| formula | symmetry | functional | density of states within about 0.2 eV of the Fermi level [states/eV per atom] |
|---|---|---|---|
| Zr$_2$Au$_2$GaAl | P$\bar{6}$m2, #187 | PBEsol+SOC | 0.797 |